Calculated properties

amorphous Ga2O3, Ga atom (with a share of the trapped electrons; neighbours O at 1.93, 1.96, 1.98 and 1.98 Å; nearest metal Ga at 2.53 Å; 1.55 Å from the defect) at an O vacancy (charge 0; the missing O was bonded to 3 Ga; nearest metals Ga at 1.4 Å, Ga at 1.5 Å, Ga at 2.3 Å, Ga at 3.3 Å and Ga at 3.3 Å) by r2SCAN ΔSCF (remark: not checked against measurements; a learned potential made the glass) → Ga 2p core-level binding energy shift relative to the Ga average in the defect-free film -0.31 eV
amorphous In-Ga-Zn oxide (In:Ga:Zn = 1:2:1), Ga atom (neighbours O at 1.85, 1.87, 1.88, 2.08 and 2.14 Å; nearest metal In at 2.99 Å), defect-free, quenched sample 7 by HSE06 ΔSCF on r2SCAN geometries (remark: not checked against measurements; a learned potential made the glass) → Ga 2p core-level binding energy shift relative to the Ga average in the defect-free film 0.06 eV
amorphous In-Ga-Zn-O (In:Ga:Zn = 1:4:1), Ga atom (with a share of the trapped electrons; neighbours O at 1.88, 1.89 and 2.01 Å; nearest metal Ga at 2.43 Å; 1.48 Å from the defect) at an O vacancy (charge 0; the missing O was bonded to 3 Ga; nearest metals Ga at 1.5 Å, Ga at 1.6 Å, Ga at 2.6 Å, Ga at 3.5 Å and Zn at 3.5 Å) by LAK ΔSCF on r2SCAN geometries (remark: not checked against measurements; a learned potential made the glass) → Ga 2p core-level binding energy shift relative to the Ga average in the defect-free film -0.43 eV
amorphous In-Ga oxide (In:Ga = 1:5), Ga atom (neighbours O at 1.82, 1.84 and 1.87 Å; H at 1.58 Å; nearest metal Ga at 3.02 Å; 1.58 Å from the defect) at an O vacancy holding one H (charge +1; as H on metal; the missing O was bonded to 3 Ga; nearest metals Ga at 1.5 Å, Ga at 1.9 Å, Ga at 3.4 Å, Ga at 3.6 Å and Ga at 3.6 Å) by LAK ΔSCF on r2SCAN geometries (remark: not checked against measurements; a learned potential made the glass; includes a lasting rearrangement of the glass; without the cell's charged background, about 0.2 eV higher per unit of positive charge) → Ga 2p core-level binding energy shift relative to the Ga average in the defect-free film 0.26 eV
a-Ga-Zn-O (cation ratio Ga:Zn = 2:1), Ga atom (neighbours O at 1.87, 1.92, 1.93, 1.95 and 1.95 Å; nearest metal Ga at 2.89 Å), defect-free, quenched sample 5 by LAK ΔSCF on r2SCAN geometries (remark: not checked against measurements; a learned potential made the glass) → Ga 2p core-level binding energy shift relative to the Ga average in the defect-free film -0.25 eV
a-In-Ga-O (cation ratio In:Ga = 1:2), Ga atom (neighbours O at 1.84, 1.89 and 1.91 Å; H at 1.52 Å; nearest metal Ga at 2.68 Å; 1.52 Å from the defect) at an O vacancy holding one H (charge -1; as H on metal; the missing O was bonded to 2 In and 2 Ga; nearest metals In at 1.8 Å, Ga at 2.0 Å, In at 2.1 Å, Ga at 2.5 Å and Ga at 3.7 Å) by LAK ΔSCF on r2SCAN geometries (remark: not checked against measurements; a learned potential made the glass; metals trap two of the electrons, and in HSE06 such forms are almost never as stable as charge +1; without the cell's charged background, about 0.2 eV higher per unit of positive charge) → Ga 2p core-level binding energy shift relative to the Ga average in the defect-free film -0.13 eV
zinc-blende GaAs (F-43m), Ca on Ga's site, charge -1, atom: Ga with 4 As at 2.40 to 2.47 Å, 4.1 Å from the defect by HSE06 ΔSCF on r2SCAN geometries (remark: such values missed their lab check, which had only other elements; one k-point can split like atoms by about 0.3 eV) → change in gallium 2p binding energy from its perfect-crystal value -0.27 eV
amorphous In-Ga-Zn-O (In:Ga:Zn = 1:1:4), metal with a share of the trapped electrons at an O vacancy holding one H (charge -1; with two electrons trapped on metals) by LAK ΔSCF on r2SCAN geometries (remark: not checked against measurements; a learned potential made the glass; without the cell's charged background, about 0.2 eV higher per unit of positive charge; some sites may ionize in a larger cell; some sites include a lasting rearrangement of the glass; most sites are probably less stable than at charge +1) → mean Ga 2p core-level binding-energy shift over 7 Ga sites (relative to the Ga mean in the defect-free film) -0.54 eV, min. ΔBE(Ga 2p) (7 Ga sites, vs. mean Ga BE of the defect-free film) -1.32 eV, highest Ga 2p core-level shift among 7 Ga sites, relative to the mean Ga 2p binding energy of the defect-free film 0.08 eV
amorphous In-Ga-Zn oxide (In:Ga:Zn = 2:3:1), Ga atom (with a share of the trapped electrons; neighbours O at 1.94, 1.97 and 2.03 Å; nearest metal In at 2.80 Å; 4.64 Å from the defect) at interstitial H (charge -1; as a hydroxyl; nearest metals Zn at 2.4 Å, Zn at 2.5 Å, In at 2.6 Å, Ga at 2.9 Å and Ga at 3.3 Å) by HSE06 ΔSCF on r2SCAN geometries (remark: not checked against measurements; a learned potential made the glass; metals trap two of the electrons, and in HSE06 such forms are almost never as stable as charge +1; includes a lasting rearrangement of the glass; without the cell's charged background, about 0.2 eV higher per unit of positive charge) → Ga 2p core-level binding energy shift relative to the Ga average in the defect-free film 0.13 eV
amorphous In-Ga-Zn-O (In:Ga:Zn = 5:1:3), random atom, defect-free by HSE06 ΔSCF on r2SCAN geometries (remark: not checked against measurements; a learned potential made the glass) → Ga 2p XPS binding-energy shift from the element's mean in the defect-free film (12-site average) -0.08 eV, minimum ΔEB(Ga 2p) over 12 sites, referenced to the mean for Ga in the defect-free film -0.53 eV, Ga 2p core-level shift (CLS) from the mean Ga 2p BE of the defect-free film, maximum across 12 sites 0.35 eV, 1σ spread of the Ga 2p core-level binding-energy shift over 12 sites 0.26 eV, In 3d XPS binding-energy shift from the element's mean in the defect-free film (12-site average) -0.05 eV, minimum ΔEB(In 3d) over 12 sites, referenced to the mean for In in the defect-free film -0.39 eV
amorphous In-Ga-Zn-O (In:Ga:Zn = 1:3:2), Ga atom (with a share of the trapped electrons; neighbours O at 1.81, 1.93 and 1.99 Å; nearest metal Ga at 2.66 Å; 1.48 Å from the defect) at an O vacancy (charge 0; the missing O was bonded to 2 Ga and 1 Zn; nearest metals Ga at 1.5 Å, Ga at 1.5 Å, Zn at 2.0 Å, Ga at 2.9 Å and Zn at 3.5 Å) by HSE06 ΔSCF on r2SCAN geometries (remark: not checked against measurements; a learned potential made the glass) → Ga 2p core-level binding energy shift relative to the Ga average in the defect-free film 0.00 eV
amorphous In-Ga oxide (In:Ga = 2:1), Ga atom (neighbours O at 1.89, 1.95, 1.97 and 1.98 Å; H at 1.65 Å; nearest metal Ga at 3.10 Å; 1.65 Å from the defect) at an O vacancy holding one H (charge +1; as H on metal; the missing O was bonded to 1 In and 2 Ga; nearest metals In at 1.6 Å, Ga at 1.9 Å, Ga at 3.2 Å, In at 3.2 Å and Ga at 3.3 Å) by r2SCAN ΔSCF (remark: not checked against measurements; a learned potential made the glass; includes a lasting rearrangement of the glass; without the cell's charged background, about 0.2 eV higher per unit of positive charge) → Ga 2p core-level binding energy shift relative to the Ga average in the defect-free film -0.31 eV
a-Ga-Zn-O (cation ratio Ga:Zn = 1:5), Ga atom (neighbours O at 1.86, 1.92 and 2.05 Å; H at 1.71 Å; nearest metal Ga at 2.58 Å; 1.43 Å from the defect) at an O vacancy holding one H (charge -1; as H on metal; the missing O was bonded to 2 Ga and 1 Zn; nearest metals Ga at 1.4 Å, Ga at 1.6 Å, Zn at 1.7 Å, Zn at 3.2 Å and Zn at 3.3 Å) by LAK ΔSCF on r2SCAN geometries (remark: not checked against measurements; a learned potential made the glass; it may ionize in a larger cell; metals trap two of the electrons, and in HSE06 such forms are almost never as stable as charge +1; without the cell's charged background, about 0.2 eV higher per unit of positive charge) → Ga 2p core-level binding energy shift relative to the Ga average in the defect-free film -0.37 eV